First-principles data

LAK on r²SCAN geometries gives AlP (F-43m) with O replacing 3.12% of the P atoms (7.6×10²⁰ cm⁻³) (neutral dopant in a 3m configuration, repeated periodically, cell clamped at the dopant-free r2SCAN lattice, SO coupling ignored) (remark: not checked against measurements) a magnetic moment per impurity atom of 1 Bohr magnetons, an on-site magnetic moment of oxygen of 0.07 Bohr magnetons and a magnetic moment on the atoms neighboring O of 0.19 Bohr magnetons. HSE06 on r²SCAN geometries predicts that AlP (F-43m) with C replacing 3.12% of the Al atoms (7.6×10²⁰ cm⁻³) (periodic dopants in charge state q = 0, undoped lattice parameters from r2SCAN, w/o SOC) (remark: not checked against measurements) has a magnetic moment per impurity atom of 1 Bohr magnetons, an on-site magnetic moment of carbon of 0.12 Bohr magnetons and a magnetic moment on the atoms neighboring C of 0.17 Bohr magnetons. r²SCAN predicts that AlN (P63mc) with Si on 2.78% of the Al sites (1.3×10²¹ cm⁻³) (periodic array of neutral dopants, at the undoped r2SCAN lattice, site symmetry m, no spin-orbit coupling) (remark: not checked against measurements; another form is close in energy, and other methods may prefer it) has a magnetic moment per impurity atom of 1 Bohr magnetons, an on-site magnetic moment of silicon of 0.10 Bohr magnetons and a magnetic moment on the atoms neighboring Si of 0.14 Bohr magnetons. TASK on r²SCAN+rVV10 geometries predicts that R3m γ-InSe with 6.25% Cl_Se (Cl concentration 1.1×10²¹ cm⁻³) (bulk layered crystal, charge-neutral dopants in a periodic supercell, site adjacent to 3 In (upper half of its layer in z), lattice of the undoped host from r2SCAN+rVV10, spin-orbit omitted) (remark: not checked against measurements; its carriers are neither clearly free nor bound) has a magnetic moment per impurity atom of 0.91 Bohr magnetons, an on-site magnetic moment of chlorine of 0.08 Bohr magnetons and a magnetic moment on the atoms neighboring Cl of 0.16 Bohr magnetons. r²SCAN gives AlN:S (P63mc, [S] = 1.3×10²¹ cm⁻³, 2.78% of N sites) (neutral dopant array, unrelaxed cell (undoped r2SCAN lattice), site symmetry m, SOC off) (remark: not checked against measurements) a magnetic moment per impurity atom of 1 Bohr magnetons, an on-site magnetic moment of sulfur of 0.00 Bohr magnetons and a magnetic moment on the atoms neighboring S of 0.11 Bohr magnetons. r²SCAN predicts that cubic SrTiO3 (Pm-3m) with Mo on 12.5% of the Ti sites (2.1×10²¹ cm⁻³) (periodic array of neutral dopants, at the undoped r2SCAN lattice, no spin-orbit coupling) (remark: not checked against measurements; its carriers are neither clearly free nor bound) has a magnetic moment per impurity atom of 2 Bohr magnetons, an on-site magnetic moment of molybdenum of 1.22 Bohr magnetons and a magnetic moment on the atoms neighboring Mo of 0.02 Bohr magnetons. TASK on r²SCAN geometries gives ZnO:Tl (P6₃mc) with [Tl] = 5.9×10²⁰ cm⁻³ (1.39% of Zn sites) (neutral dopants in a periodic supercell, undoped r2SCAN lattice parameters, without SOC) (remark: not checked against measurements; its carriers are neither clearly free nor bound) a magnetic moment per impurity atom of 0.98 Bohr magnetons, an on-site magnetic moment of thallium of 0.27 Bohr magnetons and a magnetic moment on the atoms neighboring Tl of 0.46 Bohr magnetons. TASK on r²SCAN geometries gives α-Ga<sub>2</sub>O<sub>3</sub> (R-3c) with Mo/(Mo+Ga) = 6.25% (2.6×10²¹ cm⁻³) (periodic dopants in charge state q = 0, undoped lattice parameters from r2SCAN, w/o SOC) (remark: not checked against measurements) a magnetic moment per impurity atom of 3 Bohr magnetons, an on-site magnetic moment of molybdenum of 2.61 Bohr magnetons and a magnetic moment on the atoms neighboring Mo of 0.01 Bohr magnetons. LAK on r²SCAN geometries gives heavily vanadium-doped β-Ga<sub>2</sub>O<sub>3</sub> (C2/m) with dopants occupying 8.33% of the gallium sites (3.2×10²¹ atoms/cm³) (neutral impurity under periodic boundary conditions, site surrounded by 6 O, cell held at the undoped r2SCAN lattice, without spin-orbit coupling) (remark: not checked against measurements) a magnetic moment per impurity atom of 2 Bohr magnetons, an on-site magnetic moment of vanadium of 1.85 Bohr magnetons and a magnetic moment on the atoms neighboring V of -0.02 Bohr magnetons. r²SCAN gives ZnO:Mn (P63mc, [Mn] = 1.2×10²¹ cm⁻³, 2.78% of Zn sites) (periodic dopants in charge state q = 0, undoped lattice parameters from r2SCAN, w/o SOC) (remark: not checked against measurements) a magnetic moment per impurity atom of 5 Bohr magnetons, an on-site magnetic moment of manganese of 4.43 Bohr magnetons and a magnetic moment on the atoms neighboring Mn of 0.20 Bohr magnetons. TASK on r²SCAN+rVV10 geometries predicts that 2H-MoSe<sub>2</sub> (P63/mmc) substitutionally doped with chlorine to 6.7×10²⁰ cm⁻³ (2.08% of the selenium sites) (3D bulk layered phase, charge-neutral ordered dopants, undoped r2SCAN+rVV10 cell, 3m dopant site, no spin-orbit) (remark: not checked against measurements; another form is close in energy, and other methods may prefer it; its carriers are neither clearly free nor bound) has a magnetic moment per impurity atom of 0.97 Bohr magnetons, an on-site magnetic moment of chlorine of 0.03 Bohr magnetons and a magnetic moment on the atoms neighboring Cl of 0.98 Bohr magnetons.